Q: What does HSE06 hybrid DFT give for monoclinic ZrPb2GeN4 in Cm, No. 8 (under 20 GPa)?
A: The calculated smallest valence-to-conduction band gap at the same k-point is 2.350 eV.

Task: estimate the DFT (PBEsol) result for rhombohedral NbHfO4 in R-3m, No. 166 ((0001) in-plane biaxial strain of -2%).
Answer: lattice constant a 3.444 angstrom, cell length c 17.85 angstrom, crystal density 9.116 g cm⁻³, avg. NN distance rNN 2.132 angstrom, minimum distance from O to its nearest neighbors 2.127 angstrom and largest O–ligand distance in the first coordination shell 2.220 angstrom

Q: What does vdW-DF-cx give for trigonal ZrHfGeO6 in P3m1, No. 156 (remark: doubtful)?
A: The effective mass of electrons is 0.95 mₑ.

Q: What does PET-OMAD-S (machine-learned potential) give for rhombohedral Fe2MoHfSb2 in R3m, No. 160 ((0001) in-plane biaxial strain of +1%)?
A: The average volume per atom is 17.4 A^3/atom.